We ran TPSS on Cd2Hg2SSeTe2 (Cmm2) (remark: doubtful: it includes the strain energy of another functional's geometry) and found that its energy of mixing from Cd4SSeTe2 and Hg4SSeTe2 in the P-42m structure is 4.126 meV/atom.